Calculated properties

With r2SCAN, we obtain for amorphous In2O3 with one O atom replaced by F (charge -1, as a fluoride ion, with two electrons trapped near it, with F bonded to In at 2.22 Å, In at 2.28 Å, In at 2.30 Å) (remark: a learned potential made the glass; in a larger cell the conduction band may take its electrons; the ion has left its site, so it's more like an interstitial near a neutral vacancy) a wavenumber of the highest harmonic normal mode of the defect in a frozen host of 346 cm⁻¹ and a Bader effective charge of that F of -0.81 e.